With r²SCAN, we obtain for Al2CaSe4 (R-3m) (remark: the crystal is unstable) an energy to release solid Se of 1.51 eV per Se atom.

With r²SCAN, we obtain for Be3SiB2 (P4_2/nmc) a bulk modulus B of 164 GPa.

Calculations on AgLaSb2O5 (Pca2_1) with r2SCAN+rVV10 yield a calculated lowest direct bandgap of 0.46 eV.

With GGA-PBEsol, we obtain for BeMn3Nb2 (R-3m) an atomic volume of 12.3 Å³ per atom.

Calculations on Mn2Li6O5F3 (Cc) with HSE yield an average altermagnetic spin splitting (HSE06) of 0.469 eV.

With r2SCAN+rVV10, we obtain for MgSc2GeP4 (P2/m) a crystallographic density Dx of 3.23 g/cm^3, an energy relative to competing phases of 54 meV/atom, an energy of cohesion of 4.56 eV/atom and an electronic DOS g(EF) of 0.06 per eV per atom.

Calculations on TaTi3ZrN5 (R3m) with r²SCAN yield a crystallographic density Dx of 7.91 g/cm^3, an energy relative to competing phases of 46 meV/atom, an energy of cohesion of 6.95 eV/atom and an electronic DOS g(EF) of 0.32 per eV per atom.

Calculations on Ni14O13F2 (P-3m1) with the RPA on the spins' coupling (on r2SCAN+U's orbitals) yield an E_AFM − EFM (RPA) of -106 meV per magnetic atom.

Calculations on Cs2XeF6 (Cmce) with HSE yield a calculated lowest direct bandgap of 2.91 eV.

With r2SCAN+rVV10, we obtain for Zn2RuRe2P3 (Cm) a crystallographic density Dx of 10.08 g/cm^3, an energy relative to competing phases of 86 meV/atom, an energy of cohesion of 4.90 eV/atom and an electronic DOS g(EF) of 0.26 per eV per atom.

With r²SCAN, we obtain for Ni6WTa (Pmm2) a ΔEf of -0.21 eV/atom.

Calculations on ZrGa2NiN4 (Cm) with r²SCAN (remark: the magnetic order is undecided) yield a net spin moment of 0.13 Bohr magnetons per atom.